Calculated properties

Ag<sub>2</sub>Cs<sub>3</sub>Cl in P4/mmm
functional: SevenNet-l3i5 (machine-learned potential)
remark: without LO-TO splitting
highest optical phonon frequency at Γ: 86 1/cm

GaBAsSb in Pmm2
functional: r²SCAN
remark: without LO-TO splitting
highest optical phonon frequency at Γ: 569 1/cm

ordered Ga<sub>0.75</sub>Al<sub>0.25</sub>As<sub>0.25</sub>Sb<sub>0.75</sub> in P3m1, -3% strain along the [11-20] axis, no transverse cell relaxation
functional: r²SCAN
remark: without LO-TO splitting
highest optical phonon frequency at Γ: 341 1/cm

orthorhombic perovskite lanthanum scandium oxide, biaxial ε<sub>∥</sub> = +0.8%, (001) plane
functional: r²SCAN
remark: without LO-TO splitting
highest optical phonon frequency at Γ: 659 1/cm